r2SCAN+D4 gives CuThNTe (space group P4/nmm) a ΔEf of -1.34 eV atom⁻¹.
r²SCAN gives Pb2HgWO6 (space group P-1) a ΔEf of -1.59 eV atom⁻¹.
PBE gives tetragonal HfIr2Pt intermetallic (space group P4/mmm, tetragonal) a ΔEf of -0.86 eV atom⁻¹.
r²SCAN predicts that tetragonal Ti4CoBi2 intermetallic (space group I4/mcm, tetragonal) has a ΔEf of -0.33 eV atom⁻¹.
r²SCAN gives Sr2CaAl3Si3 (space group P-62m) a ΔEf of -0.45 eV atom⁻¹.
r2SCAN+rVV10 gives FeGa2Se4 (space group I-4) a ΔEf of -0.59 eV atom⁻¹.
r²SCAN gives orthorhombic NbTcS2Br2 (space group Imm2, orthorhombic) a ΔEf of -1.00 eV atom⁻¹.
PBE predicts that orthorhombic BaLaCuS3 (barium lanthanum copper sulfide) (space group Cmcm, orthorhombic) has a ΔEf of -1.75 eV atom⁻¹.
PBE gives tetragonal Cs5FeO4 (cesium iron oxide) (space group I-4, tetragonal) a ΔEf of -1.20 eV atom⁻¹.
r²SCAN predicts that ThOS (space group P4/nmm) has a ΔEf of -3.36 eV atom⁻¹.
r²SCAN predicts that tetragonal TlBa3InO5Cl2 (space group I4mm, tetragonal) has a ΔEf of -2.29 eV atom⁻¹.
r2SCAN+U predicts that monoclinic NiTiO(PO4) (space group C2/c, monoclinic) has a ΔEf of -2.47 eV atom⁻¹.